Calculated properties

r2SCAN+rVV10 run on Ca1 Rb1 Sb1 (space group P4/nmm) finished: magnetic moment = 0.0 μB/atom
rev-vdW-DF2 run on F3 Ge1 Tl1 (space group Cm) finished: magnetic moment = 0.0 μB/atom
r2SCAN+rVV10 run on C2 I1 Y2 (space group C2/m) finished: crystallographic density Dx = 5.31 g/cm3, energy relative to competing phases = 18 meV/atom, crystal binding energy relative to isolated atoms = 5.94 eV/atom, N(EF) = 0.31 per eV per atom
r2SCAN with independent particles and r2SCAN's gap, where absorption reaches 1 per μm run on C2 Ca1 N2 S2 (space group C2/c), gap: own, wavelength: 589, thickness: 500 (remark: by direct transitions alone, 0.28 eV above the indirect gap) finished: E(α = 1 μm⁻¹) = 4.10 eV
r2SCAN+rVV10 run on Ba2 Ca1 Cl6 (space group P-62m) finished: static dielectric constant = 10
phonons alone in PBEsol, at 300 K run on Rb1 Sb2 Zn2 (space group I4/mmm) finished: electron λ_mfp(300 K) = 7.4 nm
r2SCAN run on ScF3 (space group Pnma) finished: energy relative to competing phases = 33 meV/atom
r2SCAN run on Ba1 S2 Sn4 Te3 (space group R-3m) finished: calculated smallest direct gap = 0.60 eV
r2SCAN+rVV10 run on As3 Ca2 Mn4 P1 (space group C2/m) finished: largest site-resolved magnetic moment = 4.00 μ_B, saturation magnetization = 0.00 T, E(lowest non-FM order) − E(FM) = -359 meV per magnetic atom
r2SCAN, of the electrons alone, at long wavelengths run on Pb2ZrSn4F16 (space group C2/c) finished: birefringence Δn = 0.022, refractive index n = 1.794
r2SCAN run on H1 Mo1 O5 Tl1 Zn1 (space group P2_12_12_1) finished: pressure derivative of the average refractive index (dn/dP) = 45.24 10⁻³ per GPa, largest stress-optical coefficient = 14.47 per TPa, maximum M2 (longitudinal acoustic mode) = 94.56 10⁻¹⁵ s³/kg, Brillouin figure (n⁷p²/ρv)_max = 1084.6 10⁻⁹ m² s/kg
HSE06+D3 run on C4H8O2N4 (space group P-1) finished: volume per atom = 8 Å³ per atom
HSE06 run on Ag2 As1 F5 O1 (space group Imm2) finished: calculated smallest direct gap = 3.26 eV
HSE06 run on F1 K2 P1 Zn1 (space group P6_3/mmc) finished: calculated energy gap = 2.1 eV
r2SCAN run on Na3TaSeS3 (space group R3m) finished: magnetic moment = 0.0 μB/atom
r2SCAN+rVV10 run on Cl3 Hf1 Ne1 (space group P6_3/mmc) finished: calculated energy gap = 0.0 eV
the Bethe-Salpeter equation (on r2SCAN's bands) run on BaCaAs2O7 (space group P-1), gap: G0W0 finished: Eb^BSE (lowest singlet exciton) = 1.240 eV, first bright exciton energy above S1 = 474 meV, energy spacing from the lowest singlet exciton (S1) to the first nondark one = 10 meV, total oscillator strength per unit volume of the lowest-energy bright exciton = 0.26 per nm³, lowest bright exciton oscillator strength for optimally polarised light = 0.8 per nm³, singlet–triplet exchange splitting of the lowest exciton = 337.3 meV
r2SCAN+rVV10 run on ZnSiAsP (space group I212121) finished: volume per atom = 20 Å³ per atom
r2SCAN+rVV10 run on CsNaPdP2 (space group C2/m) finished: formation enthalpy = -0.6 eV/atom
r2SCAN run on Cu1 Sb1 Zn1 (space group F-43m) finished: logarithmic average phonon frequency ω_log in r2SCAN = 9.3 meV, defect-free London length λL with the r2SCAN functional = 40 nm, clean-limit coherence length (r2SCAN) = 3473 nm, electron–phonon coupling constant times mean square phonon energy in r2SCAN = 63 meV²
HSE06 run on H3 I3 O1 Pb1 (space group P6_3) finished: calculated energy gap = 3.9 eV
r2SCAN run on S1 Sn1 (space group Ama2) finished: electron effective mass for density of states calculations = 0.38 m_e, smallest principal value of the conduction-band effective mass tensor = 0.09 m_e, heaviest principal electron mass = 0.88 m_e, energy of the next band above the CBM at the same k-point, relative to the CBM = 3.24 eV, density of states effective mass of holes mdh = 0.34 m_e, hole effective mass in the lightest direction = 0.08 m_e; vs experiment: S1 Sn1 (orthorhombic, Pnma): electron mass = 0.45 m_e (density-of-states), hole mass = 0.95 m_e (density-of-states)
r2SCAN+rVV10 run on ordered La3In0.5Ga0.5 (space group P4/mmm) finished: volume per atom = 31 Å³ per atom
r2SCAN+rVV10 run on Ba4 Hg3 Pt1 (space group P4/mmm) finished: width of the hyperbolic energy window = 0.00 eV, chroma C* = 4, lightness in CIE L*a*b* colour space = 76, color coordinate a* = -4, color coordinate b* = -1, minimum plasma energy over polarizations = 4.02 eV
r2SCAN+rVV10 run on As1 H2 K1 (space group P2_1) finished: formation enthalpy = -0.3 eV/atom
r2SCAN+rVV10 run on C1 Si1 (space group R-3m) finished: formation enthalpy = 0.6 eV/atom; vs experiment: C1 Si1 (phase not stated): formation enthalpy = -65.3 kJ/mol (298 K)
r2SCAN run on Cs2 O3 Pb2 (space group I2_13) finished: crystallographic density Dx = 6.36 g/cm3, energy relative to competing phases = -52 meV/atom, crystal binding energy relative to isolated atoms = 3.61 eV/atom
PET-MAD, in a cluster expansion on structures that the potential relaxed and DFT didn't run on Bi2 Na1 Sc3 Te2 (space group R-3m), pair: Bi Te (remark: or higher) finished: complete disordering temperature (MLIP-based cluster expansion) = 4000 K
r2SCAN+rVV10 with independent particles and HSE06's gap run on Cl7 Nb1 Sn1 (space group Cm) finished: ε∞ (IPA) = 4.49, variation of the optical absorption onset with polarisation = 0.09 eV, photovoltaic efficiency limit for an absorber thickness of 500 nm = 10.3 %, optical absorption coefficient α at 589 nm = 0.00 per μm
a learned potential, which relaxed it where DFT didn't run on La3 Pd12 Sb1 (space group Im-3m) finished: volume from machine-learning force field relaxation without DFT refinement = 17.47 Å³ per atom, formation energy E_f from a purely MLIP-based relaxation = -0.713 eV/atom, energy above the hull after geometry optimization with a machine-learning force field alone = 53 meV/atom
r2SCAN run on YMgSn (space group I4/mmm) finished: planar-surface αs = 51 %, −ε′/ε″ (800 nm) = 0.00, power reflection coefficient at 800 nm = 46 %, daylight transmittance at a film thickness of 10 nm = 28 %, polarization-dependent reflectance difference (800 nm) = 14 points, second-largest principal plasma energy ħω_p as a fraction of the largest = 1
r2SCAN run on TaTc2Si (space group Fm-3m) finished: formation enthalpy = -0.5 eV/atom